Calculated properties

| Compound | Space group | System | Theory | Remark | Result |
|---|---|---|---|---|---|
| non-crystalline In–Ga–Zn oxide with [In]:[Ga]:[Zn] = 2:1:3 | - | Zn atom (bonded to 4 O and 1 H; to 4 O without the defect; 1.92 Å from the defect) at interstitial H (charge -1; as H on metal; nearest metals Zn at 1.5 Å, Zn at 1.8 Å, Zn at 1.9 Å, Zn at 2.9 Å and Zn at 3.4 Å) | LAK on r2SCAN geometries | such values missed their lab check; a learned potential made the glass; usually not the lowest form at this charge; includes a lasting rearrangement of the glass | C_Q (e²qQ/h) of ⁶⁷Zn 17.1 MHz |
| ZnInGaO4 | R3m | Pb on In's site, ordered model, charge +1, no free-carrier scattering, 1e20 defects/cm³ | PBEsol (partly with r2SCAN force constants) + T-matrix and Boltzmann transport | the same calculation in r2SCAN missed its lab check on dopants that give free carriers; the real, disordered material conducts heat much less well | average phonon-defect relaxation rate 1/τ at 0.5 THz, mass mismatch only 0.012 ns⁻¹; average phonon-defect relaxation rate 1/τ at 1 THz, mass mismatch only 0.22 ns⁻¹; average phonon-defect relaxation rate 1/τ at 1.5 THz, mass mismatch only 1.6 ns⁻¹; average phonon-defect relaxation rate 1/τ at 2 THz, mass mismatch only 31 ns⁻¹; average phonon-defect relaxation rate 1/τ at 3 THz, mass mismatch only 25 ns⁻¹; average phonon-defect relaxation rate 1/τ at 4 THz, mass mismatch only 26 ns⁻¹ |
| otherwise clean InP(111)A-2×2 | - | reaction Cl* + H* → HCl(g) (recombinative desorption) at two bonded surface atoms (In-Cl and P-H), 1.80 nm² cell | r2SCAN+rVV10 | - | ΔE_ZPE of activation -0.11 eV; zero-point vibrational energy (ZPVE) correction to the reaction energy for forming the separated products -0.06 eV |
| amorphous ternary oxide containing gallium and zinc in a mole ratio of 1 to 5 | - | O atom (bonded to 1 Ga and 3 Zn; 2.75 Å from the defect) at an O vacancy (charge 0; the missing O was bonded to 1 Ga and 2 Zn; nearest metals Ga at 1.5 Å, Zn at 1.5 Å, Zn at 2.2 Å, Zn at 3.2 Å and Zn at 3.6 Å) | HSE06 on r2SCAN geometries | such values missed their lab check; a learned potential made the glass | C_Q(¹⁷O) 2.35 MHz |
| non-crystalline In–Ga–Zn oxide with [In]:[Ga]:[Zn] = 5:1:6 | - | O atom (bonded to 1 In, 1 Ga and 1 Zn; 2.90 Å from the defect) at an O vacancy holding one H (charge -1; as H on metal; the missing O was bonded to 2 In and 1 Ga; nearest metals Ga at 1.6 Å, In at 1.7 Å, In at 2.4 Å, Zn at 3.3 Å and Zn at 3.7 Å) | DFT-r2SCAN | such values missed their lab check; a learned potential made the glass; it may ionize in a larger cell; metals trap two of the electrons, and in HSE06 such forms are almost never as stable as charge +1 | C_Q(¹⁷O) 4.64 MHz; quadrupole asymmetry parameter η 0.68 |
| bare monoclinic HfO2(001) substrate | - | ordered monolayer of the phosphonic acid C6H2F5O3P (R-PO(OH)2 → RPO3H* + H*, R = pentafluorophenyl, H* on a surface anion), molecular coverage 1.9 nm⁻², 1 per periodic cell | r2SCAN+rVV10 on rev-vdW-DF2 geometries | not checked against measurements; the surface may rebuild to a lower form; protons moved, so the layer isn't quite the equation's product; includes a rearrangement of the surface; the reference surface relaxed to a lower form | SAM formation energy per molecule vs the unfunctionalized surface and gas-phase precursor (negative if exothermic) -5.06 eV |
| otherwise H-passivated Si(001)-(2×1) surface | - | band of the antisymmetric Si-C stretch of C bonded to four Si (mixed with the rock of SiH3 bonded to C; the lower in wavenumber of 2 such; 2 modes per cell) at the reacting site after the step Si2H6(g) → SiH3* + SiH3* (at the two atoms of one dimer (bare Si and bare C)), cell covering 2.4 square nanometres | DFT-PBEsol | the product may have lower forms | avg. bond length (stretching bonds) 1.969 Å |
| α-quartz SiO2 | P3221 | Hf on Si's site next to interstitial Cu, charge 0, spin 1/2, about C1 symmetry | DD-PBE0 on HSE06 geometries | this charge is never the stable one | combined contribution of all copper atoms to the net spin magnetisation 0.45 electrons; combined contribution of all hafnium atoms to the net spin magnetisation 0.21 electrons; combined contribution of all oxygen atoms to the net spin magnetisation 0.33 electrons; combined contribution of all silicon atoms to the net spin magnetisation 0.01 electrons |
| an O vacancy near the interface of amorphous Al2O3 on SnO(001) | - | 2.7 Å into the SnO from interface 1, total charge 0, reaction: the O vacancy + H2 → 2 H on its cations | HSE06+D3(BJ) | one path at one site in one model; not checked against measurements | forward activation energy 1.13 eV; reverse activation energy 0.94 eV; energy of reaction (final minus initial state) 0.19 eV |
| short-circuited capacitor of tetragonal P4mm PbZr0.5Ti0.5O3(001) with VN(001) electrodes | - | 17 cation planes thick, ending in PbO, ordered alloy, rock-salt VN strained to fit the film, abrupt single-domain model | r2SCAN+rVV10 | not checked against measurements; carriers spilled into the film in r2SCAN+rVV10, so barriers and fields reflect a pinned band edge, not the interface | out-of-plane electric field in the film (negative when opposite to the polarization) 2.2 MV/cm |
| zircon (ZrSiO4) | - | Si-site Al next to H in an interstitial position, charge 0, atom: Al with 4 O at 1.70 to 1.80 Å, part of the defect | HSE06 ΔSCF on r2SCAN geometries | such values missed their lab check, which had only other elements | Al 2p binding energy minus that of aluminum substituting for silicon in charge state -1 0.82 eV |
| interstitial O in amorphous In-Ga-Zn oxide (In:Ga:Zn = 10:1:1) | - | - | DD-PBE0 | a learned potential made the glass; not checked against measurements, and a related check on crystals missed | σ of ε(0/-2) over sites 0.19 eV; SD over sites of the (0/-2) CTL above the VBM 0.18 eV |
| aqueous half-reaction [Ru(NH3)3(H2O)4]⁴⁺ + e⁻ ⇌ [Ru(NH3)3(H2O)3]³⁺ + H2O | - | - | ωB97M-V/SMD//B3LYP-D4 with no outer waters and a literature proton hydration energy | this method missed its lab check; the method's mean absolute error on like measurements is 0.49 V | standard potential E° vs. SHE 3.20 V |
| gaseous TiCl3(OCH2CF3) | - | name: trichloro(2,2,2-trifluoroethoxo)titanium | binary-encounter-Bethe (BEB) theory on G0W0 levels//ωB97X-D3(BJ) | not checked against measurements | maximum total EI cross section 21.7 Å²; position of the maximum in the electron ionisation cross-section 85 eV |
| amorphous ternary oxide containing indium and gallium in a mole ratio of 1 to 5 | - | O atom (neighbours Ga at 1.84 Å (which has 4 O), Ga at 1.85 Å (4 O), Ga at 1.97 Å (5 O); 2.57 Å from the defect) at an O vacancy holding one H (charge +1; as H on metal; the missing O was bonded to 3 Ga; nearest metals Ga at 2.0 Å, Ga at 2.1 Å, Ga at 2.2 Å, In at 3.5 Å and In at 3.7 Å) | r2SCAN ΔSCF | not checked against measurements; a learned potential made the glass; without the cell's charged background, about 0.2 eV higher per unit of positive charge | core-electron binding energy shift ΔCEBE of O 1s from the O mean in the defect-free film 0.58 eV |
| N vacancy decorated with 2 H atoms in the interfacial region of Si3N4 on Si(001) | - | in the amorphous Si3N4, 2.1 Å away from interface 1 | DFT-HSE06 | one site in one model; one charge is only metastable; the passivant doesn't stay bonded at the defect; this method missed its lab check | ε(+2/+1) − E_VBM, Si -0.79 eV |
| non-crystalline In–Ga–Zn oxide with [In]:[Ga]:[Zn] = 4:2:3 | - | O atom (of a hydroxyl; neighbours Zn at 1.97 Å (which has 4 O), In at 2.11 Å (5 O); H at 0.967 Å; 0.97 Å from the defect) at interstitial H (charge +1; as a hydroxyl; nearest metals Zn at 2.5 Å, In at 2.6 Å, Ga at 2.6 Å, In at 3.3 Å and Ga at 3.4 Å), 1 eV line broadening, absolute energy scale set by the measured peak of ZnO | r2SCAN with a full core hole | not checked against measurements; a learned potential made the glass; includes a lasting rearrangement of the glass | O K-edge XAS peak cross-section (1st of 2 peaks) 1.25 Mb; σ_abs at O K-edge peak 2 of 2 0.57 Mb |
| OH-terminated amorphous Ta2O5 (4.7 OH nm⁻²) | - | Hf atom (in C7H12HfNO; bonded to N, O and 5 C, and to 2 O of the surface) of the adsorbed product of the step O-Hf(C5H5)(NMe2)2* + H2O → O-Hf(C5H5)(NMe2)(OH)* + HNMe2 (earlier: HfCp(NMe2)3 binds at O-H and loses NMe2 as HNMe2), surface coverage 0.79 nm⁻² | PBEsol ΔSCF on r2SCAN+rVV10 geometries | not checked against measurements; one small patch, and a learned potential made the glass; the surface is metastable, as it has a lower form; the product may have lower forms; less sure for a transition metal in a compound | Hf 4f7/2 XPS chemical shift relative to hafnium bonded to 3 N and 5 C in gaseous cyclopentadienyl tris(dimethylamino)hafnium 0.60 eV |
| otherwise H-covered 2×1 surface of 3C-SiC(001) | - | reaction H2(g) + Cl* → H* + HCl(g) (exchange with a surface group; the two bonds swap partners) at a surface Si atom, neighbouring Si atom carrying H, lateral cell area 1.52 nm² | r2SCAN+rVV10 | - | ΔE_ZPE of the intrinsic activation barrier (adsorbed state → TS) 0.07 eV; ZPE correction to the transition state energy, referenced to the separated reactants 0.11 eV; ZPE contribution to the adsorption energy of the precursor state before reaction 0.04 eV; zero-point energy correction to the reaction energy from the separated reactants to the separated products 0.09 eV |
| Al2Pt | #225 | iodine trapped by the platinum vacancy, I coordinated by 8 Al, vacancy formation energy included, I referenced to I2 gas and removed Pt to elemental Pt | RPBE on rescaled r2SCAN geometries | not checked against measurements | solution energy without ZPE correction 3.50 eV; impurity solution energy after r2SCAN zero-point correction 3.51 eV |
| initially clean Ru(0001) with 5.3 Cl atoms added per nm² | - | recoil ejection of RuCl from the surface, kick along the outward normal to the group fragment of 1 Ru and 1 Cl as a whole with ligands that it shared with its neighbours, which has 9 Ru-Ru and 2 Cl-Ru bonds to the surface and whose Ru lies 1.96 Å below the highest atom, 0.76 nm² cell at 0 K, one trajectory after a recoil of 9.321 eV | r2SCAN molecular dynamics | - | potential energy change ΔV at 15.41 fs along the trajectory 1.32 eV; potential energy change ΔV at 31.72 fs along the trajectory 2.67 eV; potential energy change ΔV at 49.36 fs along the trajectory 3.83 eV; potential energy change ΔV at 69.58 fs along the trajectory 5.15 eV; potential energy change ΔV at 91.24 fs along the trajectory 5.99 eV; potential energy change ΔV at 118.25 fs along the trajectory 6.97 eV |
| hydroxylated anatase TiO2 (001) facet with 4.7 singly coordinated OH groups per nm² | - | surface Ti atom (bonded to 5 O, and to Br of the adsorbate; 1.6 Å below the adsorbate-free surface's top heavy atom; one of 4 alike) beside intact adsorbed HfBr4, surface coverage 0.78 nm⁻² | PBEsol ΔSCF on r2SCAN+rVV10 geometries | its lab check passed, but had no case like this; the real surface's full reconstruction is left out; its calibration, in a metal, may not carry over; less sure, as electrons probably drifted into a level that the hole pulls down; less sure for a transition metal in a compound | Ti 2p3/2 core-level binding energy (CLBE, from the surface's pre-adsorption vacuum level, aligned to one measured peak) 462.56 eV |
| Aurivillius-phase Ta2Bi2SrO9 | #36 | Ta-site Pt | DFT-HSE06 | spin-orbit coupling matters here, and is left out; less sure for a partly filled d or f shell; the carriers may be the host's own; a charge may not be stable; the host's gap is unsure | (4+/1+) charge transition level above the VBM 0.49 eV; (4+/1+) charge transition level below the CBM 3.27 eV |
| zinc-blende GaAs | - | Ga-site Sn next to a Ga vacancy, overall spin moment 2 μB when the defect charge is 0, 1 μB when it is -1 | DFT-HSE06 | - | (0/1-) charge transition level above the VBM 0.30 eV; (0/1-) charge transition level below the CBM 1.05 eV |